Computed values

At the r²SCAN level, Sr<sub>2</sub>YRuO<sub>6</sub> (space group P1) shows an E<sub>form</sub> of -2.66 eV atom⁻¹.
At the HSEsol level, KAuTe2 (space group C2/m) shows an E<sub>form</sub> of -0.47 eV atom⁻¹.
At the rev-vdW-DF2 level, NaTi<sub>2</sub>Cl<sub>6</sub> (space group P-31m) shows an E<sub>form</sub> of -1.79 eV atom⁻¹.
At the r²SCAN level, TmPdGe<sub>2</sub> (space group Immm) shows an E<sub>form</sub> of -0.76 eV atom⁻¹.
According to r²SCAN, Na<sub>2</sub>PuF<sub>6</sub> (space group P321) has an E<sub>form</sub> of -3.53 eV atom⁻¹.
At the r²SCAN+rVV10 level, BiN (space group P4/nmm) shows an E<sub>form</sub> of 0.53 eV atom⁻¹.
At the r²SCAN+rVV10 level, MnSb<sub>2</sub>Se<sub>4</sub> (space group C2/m) shows an E<sub>form</sub> of -0.47 eV atom⁻¹.
At the PBE+U level, monoclinic Ba<sub>2</sub>CoSi<sub>2</sub>O<sub>7</sub> shows an E<sub>form</sub> of -2.97 eV atom⁻¹.